1. Cs$_2$AgGaBr$_6$ (I$\bar{4}$2m): HSEsol magnetization M 0.00 Bohr magnetons per atom